{"formula": "NiAgCu2", "sg": "R3m, no. 160", "case": "(11-20) slab, 5.2 Å thick layer", "xc": "r2SCAN meta-GGA", "remark": "doubtful: it includes the strain energy of another functional's geometry", "surface energy [J/m2]": 1.5}
{"formula": "MoB", "sg": "I41/amd", "case": "(100) surface, 7.8 Å film", "xc": "HSE06 hybrid DFT", "remark": "doubtful: it includes the strain energy of another functional's geometry", "surface energy [J/m2]": 4.1}
{"formula": "YPt2Al", "sg": "P6_3/mmc, no. 194", "case": "(10-10) slab, 7.5 Å thick layer", "xc": "r2SCAN meta-GGA", "surface energy [J/m2]": 1.9}
{"formula": "Pt3Ni7", "sg": "Pmm2", "case": "(110) surface, 8.4 Å film", "xc": "r2SCAN meta-GGA", "surface energy [J/m2]": 1.8}
{"formula": "Ti2NbVO8", "sg": "Imm2, no. 44", "case": "(100) slab, 9.8 Å thick layer", "xc": "r2SCAN meta-GGA", "surface energy [J/m2]": 1.0}
{"formula": "ZrCuGa", "sg": "P-6m2, no. 187", "case": "(11-20) slab, 10.4 Å thick layer", "xc": "SCAN+rVV10", "remark": "doubtful: it includes the strain energy of another functional's geometry", "surface energy [J/m2]": 2.3}
{"formula": "MgSc4Ag", "sg": "P4/mmm, no. 123", "case": "(110) slab, 9.2 Å thick layer", "xc": "HSE06 hybrid DFT", "remark": "doubtful: it includes the strain energy of another functional's geometry", "surface energy [J/m2]": 1.0}
{"formula": "LaNi4Si2", "sg": "I4/mcm, no. 140", "case": "(101) slab, 12.8 Å thick layer", "xc": "HSE06 hybrid DFT", "remark": "doubtful: it includes the strain energy of another functional's geometry", "surface energy [J/m2]": 1.6}
{"formula": "SrPdSb", "sg": "P-6m2", "case": "(11-20) surface, 9.1 Å film", "xc": "HISS+SOC", "remark": "doubtful: it includes the strain energy of another functional's geometry", "surface energy [J/m2]": 0.9}
{"formula": "Fe2Co5Si", "sg": "Pbam, no. 55", "case": "(100) slab, 12.0 Å thick layer", "xc": "DFT (PBEsol)", "surface energy [J/m2]": 2.8}
{"formula": "Mo3Ag", "sg": "Cmmm, no. 65", "case": "(010) slab, 6.5 Å thick layer", "xc": "EAM (force field)", "surface energy [J/m2]": 1.7}
{"formula": "Hf4InC2Sb", "sg": "P-6m2, no. 187", "case": "(11-20) slab, 6.7 Å thick layer", "xc": "r2SCAN+SOC", "remark": "doubtful: it includes the strain energy of another functional's geometry", "surface energy [J/m2]": 2.0}
{"formula": "MgIrO4", "sg": "P21/c", "case": "(001) surface, 10.0 Å film", "xc": "DFT (PBEsol)", "surface energy [J/m2]": 1.4}
{"formula": "ZrAuZn2", "sg": "Fm-3m, no. 225", "case": "(110) slab, 4.5 Å thick layer", "xc": "HSE06 hybrid DFT", "remark": "doubtful: it includes the strain energy of another functional's geometry", "surface energy [J/m2]": 1.1}
{"formula": "IrPt", "sg": "I4_1/amd, no. 141", "case": "(001) slab, 7.8 Å thick layer", "xc": "DFT-LDA", "remark": "doubtful: it includes the strain energy of another functional's geometry", "surface energy [J/m2]": 3.3}
{"formula": "Sr4Sb2N", "sg": "I4/mmm, no. 139", "case": "(100) slab, 7.5 Å thick layer", "xc": "HSE06 hybrid DFT", "remark": "doubtful: it includes the strain energy of another functional's geometry", "surface energy [J/m2]": 0.6}